{"compound": "YLu3Sb2S2", "space_group": "Cm", "method": "GGA-PBEsol", "bulk modulus [GPa]": 82}
{"compound": "Cd3HgS2Se2", "space_group": "P3m1", "method": "Stillinger-Weber (force field)", "bulk modulus [GPa]": 57}
{"compound": "Ta4CrRu3N4", "space_group": "I4mm", "method": "GGA-PBEsol", "bulk modulus [GPa]": 323}
{"compound": "AcScTeO6", "space_group": "P312", "method": "GGA-PBEsol", "bulk modulus [GPa]": 126}
{"compound": "LaNiAl3", "space_group": "I4mm", "method": "GGA-PBEsol", "bulk modulus [GPa]": 92}
{"compound": "TiPtCu4", "space_group": "F-43m", "method": "HSE", "bulk modulus [GPa]": 173}
{"compound": "MgHg2Zn3S6", "space_group": "P3m1", "method": "GGA-PBEsol", "bulk modulus [GPa]": 66}
{"compound": "Zr2N", "space_group": "P4_2/mnm", "method": "GGA-PBEsol", "bulk modulus [GPa]": 188}
{"compound": "Ir2CuZn", "space_group": "P4mm", "method": "HSE", "bulk modulus [GPa]": 197}
{"compound": "ZrTiCSe", "space_group": "R3m", "method": "GGA-PBEsol", "bulk modulus [GPa]": 171}
{"compound": "Ba2TaO4", "space_group": "I4/mmm", "method": "HSE", "bulk modulus [GPa]": 116}
{"compound": "TiGa3N4", "space_group": "Pm-3m", "method": "r²SCAN", "bulk modulus [GPa]": 230}